Computed values

At the HSE level, 211 MAX phase Ta<sub>2</sub>AlC (-3% biaxial strain in the (11-20) plane) (remark: without LO-TO splitting) shows a top zone-centre optical mode of 750 cm^-1.